Calculated properties

| Formula | System | Method | Remark | Result |
|---|---|---|---|---|
| amorphous Al2O3 with 7.2 OH per nm² | B2H6 adsorbed, 1.11 nm² cell | r²SCAN+rVV10 | includes a surface proton's move; one patch of a glass that a learned potential made; the slab has a lower form | shortest distance from the molecule's B to the surface's O 2.86 Å; net Bader charge of the adsorbed molecule -0.02 e |
| the gas-phase reaction SnMe3Et → SnMe2Et + Me | - | r²SCAN-D4//PBE0-D3(BJ) | - | bond dissociation enthalpy at 298 K 264.2 kJ/mol |
| the reaction Ru(PhEt)* → Ru* + PhEt* on Ru(10-15) | PhEt: ethylbenzene | optB88-vdW//rev-vdW-DF2 | this method puts whole depositions too far uphill | reaction energy (each species adsorbed separately) 0.21 eV |
| Al₀.₆₇Sc₀.₃₃N, layered hexagonal, buckling suppressed by constraint, Ga dopant on 50% of cation sites | relaxed lattice parameters and positions (zero stress), one Ga₂₄Sc₁₆Al₈N₄₈ SQS, no configurational averaging | HSE06 on r²SCAN+rVV10 geometries | not checked against measurements | highest filled level relative to the wurtzite phase's (aligned at the anions) 0.98 eV; lowest empty level relative to the wurtzite phase's (aligned at the anions) 0.00 eV |